Computed values

formula, symmetry, system, theory, result
trigonal zinc sulfide, P3m1, 600 K, DFT (r2SCAN), median mean free path of heat-carrying phonons 130 nm; median phonon group velocity (heat-carrying modes) 2.8 km/s; median relaxation time of heat-carrying phonons 45 ps
monoclinic LiCuO2, C2/m, -, DFT (r2SCAN), rms vibrational amplitude of lithium along a single axis at T = 298 K 0.123 angstrom; rms vibrational amplitude of copper along a single axis at T = 298 K 0.073 angstrom; rms vibrational amplitude of oxygen along a single axis at T = 298 K 0.088 angstrom